Simulation summary

Task: estimate the r2SCAN result for cleavage through a sheet of interstitial F in the (100) plane of Cu in Fm-3m (3.92 F per nm² or 1 per 4 primitive cells of the plane, neutral cell, cut between atomic planes 1.79 Å apart, with F on the relaxed surface after cleaving).
Answer: QTAIM atomic charge q(F) -0.74 e, minimum F-Cu distance 2.182 Å and F height above the topmost host atom 1.22 Å

Q: What does r2SCAN give for La on Hf's site next to interstitial F in monoclinic HfO2 in P21/c (charge -2, atom: F with 3 Hf at 2.21 to 2.83 Å, 7 O at 2.35 to 2.72 Å and 1 La at 2.47 Å, part of the defect)?
A: The ground-state partial charge on fluorine from Bader analysis is -0.80 e.